DFT results

- Ca1 La5 Mg4(1 1 0) (P4/mmm, tetragonal), film thickness 8.3 Å: DFT (r2SCAN) calculated energy gap 0.0 eV
- Ga2 In3 P4 Sb1(0 1 0) (Cm, monoclinic), film thickness 4.1 Å: HISS calculated energy gap 2.6 eV
- Ru1 Ta4 W1 (P4/mmm, tetragonal): optB88-vdW calculated energy gap 0.0 eV
- Ir1 Ta8 (I4/mmm, tetragonal): hybrid DFT (HSE06) calculated energy gap 0.0 eV
- Mo5 Ti1 V6, (010)-oriented film, film thickness ~13 Å, {110}-oriented with respect to the parent cubic axes, Ta in place of the outermost V: hybrid DFT (HSE06) calculated energy gap 0.0 eV
- CaAg2Si2 (Fmmm): DFT-PBEsol calculated energy gap 0.0 eV
- Mn8Co4SiGe3 (P-43m): DFT-PBEsol calculated energy gap 0.0 eV
- ordered MgTe0.25Se0.75 (Pm-3m, cubic): hybrid DFT (HSE06) calculated energy gap 2.0 eV
- Co1 Ge1 Mn1(10-10) (P63/mmc, hexagonal), film thickness 13.9 Å: hybrid DFT (HSE06) calculated energy gap 0.0 eV
- Al1 Ca2 Sr1 (P4mm, tetragonal): hybrid DFT (HSE06) calculated energy gap 0.0 eV
- ordered Hf0.75Ti0.25S2 (R-3m, rhombohedral): hybrid DFT (HSE06) calculated energy gap 0.7 eV
- RuAl8, (100) film, about 13 Å thick ({110} on the underlying cubic axes), with Ga for the outermost Al: N12 calculated energy gap 0.0 eV
- Cr1 Mn2 Ni1 (Fm-3m, cubic): DFT (r2SCAN) calculated energy gap 0.0 eV
- H6 Pt1 Sr2(1 1 0) (Cmce, orthorhombic), film thickness 5.1 Å: vdW-DF2 calculated energy gap 2.4 eV
- Rb3BAs2 (C2/c), (110) surface, 19.5 Å film: hybrid DFT (HSE06) calculated energy gap 1.7 eV
- BeHg3Te4 (I-42m), (100) surface, 6.3 Å film: DFT-PBEsol calculated energy gap 1.0 eV
- Mo1 Rh6 Sn1 (P4/mmm, tetragonal): optB86b-vdW calculated energy gap 0.0 eV
- In5 Sn6(1 0 0) (C2/m, monoclinic), film thickness 9.1 Å: DFT (r2SCAN) calculated energy gap 0.0 eV
- Br1 Ca2 H3 (P-3m1, trigonal): hybrid DFT (HSE06) calculated energy gap 2.5 eV
- C2 La2 O1(0 1 0) (C2/c, monoclinic), film thickness 4.3 Å: DFT (LDA) calculated energy gap 0.0 eV
- ordered YP0.8Sb0.2 (R-3m, rhombohedral): DFT (r2SCAN) calculated energy gap 0.0 eV
- FrCsKNbO4 (I-4): hybrid DFT (HSE06) calculated energy gap 4.9 eV
- Ti2Nb2CN3 (P4mm), (110) surface, 6.5 Å film: hybrid DFT (HSE06) calculated energy gap 0.0 eV
- Fe1 Mo3 Nb4 (Pmmm, orthorhombic): DFT-PBEsol calculated energy gap 0.0 eV
- Co1 Pt2(10-10) (P-62m, hexagonal), film thickness 6.3 Å: PBEsol+DMFT calculated energy gap 0.0 eV
- Pd5 Zn6(0 1 0) (C2/m, monoclinic), film thickness 12.8 Å: hybrid DFT (HSE06) calculated energy gap 0.0 eV
- Al5 Pd2 Zr1(1 0 0) (I4/mmm, tetragonal), film thickness 10.2 Å: DFT (r2SCAN) calculated energy gap 0.0 eV
- Cs2Al2P2S (C2/m), (010) surface, 5.9 Å film: hybrid DFT (HSE06) calculated energy gap 2.1 eV
- TlF (thallium monofluoride) (Pmmn, orthorhombic), (0 1 0) surface, film thickness 8.9 Å: DFT-PBEsol calculated energy gap 2.8 eV
- wolframite-type scandium orthotantalate: CAM-B3LYP calculated energy gap 8.9 eV
- Ba1 Ge1 La1 Sn1 (Amm2, orthorhombic): HSE03 calculated energy gap 0.0 eV
- Cs2 H6 Si1 (Fm-3m, cubic): DFT (r2SCAN) calculated energy gap 2.8 eV